| formula | space group | functional | result |
|---|---|---|---|
| orthorhombic InIr3Mg2 | Cmmm | r2SCAN | free-carrier plasma frequency 6.74 eV; root-mean-square Fermi velocity 9.16 ×10⁵ m/s; ρ_0λ product 10.1 ×10⁻¹⁶ Ω m²; ω_p,min 6.62 eV; maximum Drude plasma frequency 6.93 eV; ρλ product along the best axis 9.29 ×10⁻¹⁶ Ω m² |
| hexagonal AsCu5 | P-62m | r2SCAN | free-carrier plasma frequency 6.09 eV; root-mean-square Fermi velocity 7.04 ×10⁵ m/s; ρ_0λ product 10.0 ×10⁻¹⁶ Ω m²; ω_p,min 5.64 eV; maximum Drude plasma frequency 6.89 eV; ρλ product along the best axis 8.69 ×10⁻¹⁶ Ω m² |
| LiTl3U2S6 | C2/m | r2SCAN+rVV10 | free-carrier plasma frequency 0.47 eV; root-mean-square Fermi velocity 1.22 ×10⁵ m/s; ρ_0λ product 290 ×10⁻¹⁶ Ω m²; ω_p,min 0.02 eV; maximum Drude plasma frequency 0.76 eV; ρλ product along the best axis 118 ×10⁻¹⁶ Ω m² |
| rhombohedral Nb5Ni6Ta2 | R-3m | r2SCAN | free-carrier plasma frequency 2.71 eV; root-mean-square Fermi velocity 1.96 ×10⁵ m/s; ρ_0λ product 14.4 ×10⁻¹⁶ Ω m²; ω_p,min 2.63 eV; maximum Drude plasma frequency 2.87 eV; ρλ product along the best axis 12.7 ×10⁻¹⁶ Ω m² |
| YAuGa | P-6m2 | r2SCAN | free-carrier plasma frequency 3.90 eV; root-mean-square Fermi velocity 6.40 ×10⁵ m/s; ρ_0λ product 22.3 ×10⁻¹⁶ Ω m²; ω_p,min 3.74 eV; maximum Drude plasma frequency 4.20 eV; ρλ product along the best axis 16.6 ×10⁻¹⁶ Ω m² |
| cubic Nb2TaW | F-43m | r2SCAN | free-carrier plasma frequency 8.44 eV; root-mean-square Fermi velocity 6.81 ×10⁵ m/s; ρ_0λ product 4.98 ×10⁻¹⁶ Ω m² |
| trigonal Ba3Mg2O9Pu | P-3m1 | r2SCAN | free-carrier plasma frequency 1.07 eV; root-mean-square Fermi velocity 2.11 ×10⁵ m/s; ρ_0λ product 95.8 ×10⁻¹⁶ Ω m²; ω_p,min 0.08 eV; maximum Drude plasma frequency 1.31 eV; ρλ product along the best axis 64.0 ×10⁻¹⁶ Ω m² |
| Ca3Mg7Sn4 | C2/m | r2SCAN | free-carrier plasma frequency 2.21 eV; root-mean-square Fermi velocity 3.83 ×10⁵ m/s; ρ_0λ product 41.9 ×10⁻¹⁶ Ω m²; ω_p,min 1.91 eV; maximum Drude plasma frequency 2.46 eV; ρλ product along the best axis 37.3 ×10⁻¹⁶ Ω m² |
| Ca5Sn3 | I4/mcm | r2SCAN | free-carrier plasma frequency 0.93 eV; root-mean-square Fermi velocity 2.15 ×10⁵ m/s; ρ_0λ product 145 ×10⁻¹⁶ Ω m²; ω_p,min 0.92 eV; maximum Drude plasma frequency 0.95 eV; ρλ product along the best axis 121 ×10⁻¹⁶ Ω m² |
| orthorhombic B4BeSc | Pbam | r2SCAN | free-carrier plasma frequency 4.74 eV; root-mean-square Fermi velocity 8.48 ×10⁵ m/s; ρ_0λ product 20.0 ×10⁻¹⁶ Ω m²; ω_p,min 3.04 eV; maximum Drude plasma frequency 6.96 eV; ρλ product along the best axis 9.70 ×10⁻¹⁶ Ω m² |
| ScCuAs2 | I4/mmm | r2SCAN | free-carrier plasma frequency 5.20 eV; root-mean-square Fermi velocity 9.84 ×10⁵ m/s; ρ_0λ product 20.3 ×10⁻¹⁶ Ω m²; ω_p,min 1.50 eV; maximum Drude plasma frequency 6.28 eV; ρλ product along the best axis 14.2 ×10⁻¹⁶ Ω m² |
| monoclinic Mn2Te4V | C2/m | r2SCAN | free-carrier plasma frequency 2.12 eV; root-mean-square Fermi velocity 3.38 ×10⁵ m/s; ρ_0λ product 40.3 ×10⁻¹⁶ Ω m²; ω_p,min 1.72 eV; maximum Drude plasma frequency 2.34 eV; ρλ product along the best axis 33.0 ×10⁻¹⁶ Ω m² |